Simulation summary

compound	system	functional	Bi–phenolic O bond length [Å]	min. Bi–water bond length [Å]	largest Bi–Ow bond distance [Å]
[Bi(C6H5O2)(H2O)6]²⁺ in aqueous solution	distorted pentagonal bipyramidal, singlet, ligand bound by 1 phenolic O, protonated at phenolic O; ligand, in any protonation state: catecholate	B3LYP-D4/C-PCM with no outer waters	2.175	2.473	2.723